Simulation summary

ωB97X-D3(BJ) gives the gas-phase abstraction Al(CH3CH(CH3)O)(CH3)2 + NH2 → Al(CH3CH(CH3)O)(CH2)(CH3) + NH3 a r(C–H) of the reacting bond in the first reactant of 1.10 Å, a BO_Mayer(C–H) of the reacting bond in reactant 1 of 0.93, a first reactant's Hirshfeld charge on aluminum of 0.61 e and a Hirshfeld partial charge on C at the reaction center of the first reactant of -0.31 e. ωB97X-D3(BJ) predicts that the product complex of the gas-phase abstraction Ru(EtCp)2 + F → Ru(cyclo[C(CHCH3)CHCHCHCH])(EtCp) + HF (total electron spin 1/2) has a C-H internuclear distance for the bond broken in going from reactants to products of 4.50 Å, a Mayer bond order for the carbon–hydrogen bond that undergoes cleavage in the reaction of 0.00, a distance between the F and H atoms that become bonded in the reaction of 0.95 Å and a MBO of the F–H bond that forms in the reaction of 0.90. ωB97X-D3(BJ) gives the transition state of the gas-phase abstraction Al(CH3CH(CH3)O)(CH3)2 + H → Al(CH3C(CH3)O)(CH3)2 + H2 (S = 1/2 pathway) a breaking C–H bond length of 1.18 Å, a Mayer bond order for the C-H bond being cleaved of 0.75, a length of the forming H–H bond of 1.34 Å and a Mayer bond order of the forming H-H bond of 0.14. ωB97X-D3(BJ) gives Co(acac)2 + NH2 → Co(CH3C(O)CHC(CH2)O)(acac) + NH3 in the gas phase (acac: acetylacetonate) a r(C–H) of the reacting bond in the first reactant of 1.10 Å, a BO_Mayer(C–H) of the reacting bond in reactant 1 of 0.95, a first reactant's Hirshfeld charge on cobalt of 0.43 e and a Hirshfeld partial charge on C at the reaction center of the first reactant of -0.12 e. ωB97X-D3(BJ) gives the abstraction reaction F + Al(N(CH3)2)3 → Al(CH3NCH2)(N(CH3)2)2 + HF (gas phase) a r(C–H) of the reacting bond in the first reactant of 1.11 Å, a BO_Mayer(C–H) of the reacting bond in reactant 1 of 0.95, a first reactant's Hirshfeld charge on aluminum of 0.58 e and a Hirshfeld partial charge on C at the reaction center of the first reactant of -0.07 e. ωB97X-D3(BJ) predicts that the gas-phase abstraction pathway from SiCl(CH3)3 + Cl to SiCl(CH2)(CH3)2 + HCl has a r(C–H) of the reacting bond in the first reactant of 1.10 Å, a BO_Mayer(C–H) of the reacting bond in reactant 1 of 0.93 and a Hirshfeld partial charge on C at the reaction center of the first reactant of -0.24 e. ωB97X-D3(BJ) gives the reactant complex of the gas-phase abstraction Cu(hfac)(vtms) + CH3 → Cu(Si(CH2)(CH3)2(CHCH2))(hfac) + CH4 (doublet; hfac: hexafluoroacetylacetonate, vtms: vinyltrimethylsilane, SiC5H12) a C-H internuclear distance for the bond broken in going from reactants to products of 1.10 Å, a Mayer bond order for the carbon–hydrogen bond that undergoes cleavage in the reaction of 0.92, a distance between the C and H atoms that become bonded in the reaction of 3.51 Å and a MBO of the C–H bond that forms in the reaction of 0.00. ωB97X-D3(BJ) gives the reactant complex (RC) for the abstraction Ga(C2H5)3(g) + Br(g) → Ga(C2H4)(C2H5)2(g) + HBr(g) (total electron spin 1/2) a C-H internuclear distance for the bond broken in going from reactants to products of 1.10 Å, a Mayer bond order for the carbon–hydrogen bond that undergoes cleavage in the reaction of 0.96, a distance between the Br and H atoms that become bonded in the reaction of 3.20 Å and a MBO of the Br–H bond that forms in the reaction of 0.00. ωB97X-D3(BJ) gives the transition state of the gas-phase abstraction Cu(P(CH3)3)Cp + OH → Cu(P(CH2)(CH3)2)Cp + H2O (S = 1/2 pathway) a breaking C–H bond length of 1.97 Å, a Mayer bond order for the C-H bond being cleaved of 0.21, an interatomic distance R(O-H) of the incipient bond of 1.00 Å and a MBO(O···H) for the bond being formed of 0.85. ωB97X-D3(BJ) gives the gas-phase abstraction Ir(EtCp)(CO)2 + Cl → Ir(cyclo[C(CH2CH2)CHCHCHCH])(CO)2 + HCl a r(C–H) of the reacting bond in the first reactant of 1.10 Å, a BO_Mayer(C–H) of the reacting bond in reactant 1 of 0.97, a first reactant's Hirshfeld charge on iridium of 0.04 e and a Hirshfeld partial charge on C at the reaction center of the first reactant of -0.12 e. ωB97X-D3(BJ) predicts that the transition state of the gas-phase abstraction Ru(MeCp)2 + H → Ru(cyclo[C(CH2)CHCHCHCH])(MeCp) + H2 (S = 1/2 pathway) has a breaking C–H bond length of 1.34 Å, a Mayer bond order for the C-H bond being cleaved of 0.49, a length of the forming H–H bond of 0.95 Å and a Mayer bond order of the forming H-H bond of 0.49. ωB97X-D3(BJ) predicts that the transition state of the gas-phase abstraction Ga(C2H5)3 + Br → Ga(CH3CH)(C2H5)2 + HBr (doublet path) has a breaking C–H bond length of 2.75 Å, a Mayer bond order for the C-H bond being cleaved of 0.00, an interatomic distance R(Br-H) of the incipient bond of 1.42 Å and a MBO(Br···H) for the bond being formed of 0.95.